Task: estimate the transition-state theory on r2SCAN+rVV10 result for the reaction O-SiMe2(NMe2)* + H2O2 → O-SiMe2(OOH)* + HNMe2 (co-reactant's ligand exchange; following O-H* + SiMe2(NMe2)2 → O-SiMe2(NMe2)* + HNMe2; the grafted Si is bonded to one O of the surface) on α-cristobalite SiO2(101) surface with a single-silanol density of 4.9 nm⁻² (surface cell area 1.63 nm²) (remark: this method missed its lab check on barriers; a higher saddle may lie on the way; a lower path may exist).
Answer: log10 of the rate constant in s⁻¹ from the adsorbed state at 100 °C 1.9, log10 of the rate constant in s⁻¹ from the adsorbed state at 200 °C 4.2, log10 of the rate constant in s⁻¹ from the adsorbed state at 300 °C 5.6 and log10 of the rate constant in s⁻¹ from the adsorbed state at 400 °C 6.6

Q: What does transition-state theory on HSE06-D3(BJ)//r2SCAN+rVV10 give for the reaction SnCl4(g) + H* → SnCl3* + HCl(g) (exchange with a surface group; the two bonds swap partners) at a surface Si atom at a step's edge on stepped Si(001)-2x1:H surface, SB steps, no rebonding at the edge (surface cell area 4.73 nm²) (remark: not checked against measurements)?
A: The log10 of the rate constant in s⁻¹ from the adsorbed state at 800 °C is 5.9 and the log10 of the rate constant in s⁻¹ from the adsorbed state at 1000 °C is 7.1.

Q: What does transition-state theory on rev-vdW-DF2//r2SCAN+rVV10 give for the etch step (*Si)2(*SiH)GeF + HF(g) + H2O(g) → (*Si)(*SiH)GeF2 + *SiH + H2O(g) (HF breaking the Ge-Si back bond, with H2O as the proton's relay) on Si0.5Ge0.5(100) 2×1 with a single H bonded to each dimer atom (bonded neighbors of one Ge in the initial state: F (1.76 Å), Si (2.40 Å), Si (2.41 Å), Si (2.45 Å), lateral cell area 1.22 nm²) (remark: r2SCAN+rVV10 missed its lab check on barriers; one random arrangement of the alloy; other bonds change too)?
A: The log10 of the rate constant (s⁻¹) from the adsorbed state at 25 °C is -13.8, the log10 of the rate constant (s⁻¹) from the adsorbed state at 250 °C is -2.9 and the log10 of the rate constant (s⁻¹) from the adsorbed state at 600 °C is 2.9.

Task: estimate the transition-state theory on rev-vdW-DF2//r2SCAN+rVV10 result for the etch step HBr(g) → Br (on 1 Si) + H (on 1 N) (HBr splitting its H-Br bond, starting over Si and N) on bare β-Si3N4(10-10) slab (1.32 nm² supercell) (remark: not checked against measurements).
Answer: log10 of the rate constant in s⁻¹ for reaction from the adsorbed state at 25 °C 9.1, log10 of the rate constant in s⁻¹ for reaction from the adsorbed state at 250 °C 10.5 and log10 of the rate constant in s⁻¹ for reaction from the adsorbed state at 600 °C 11.3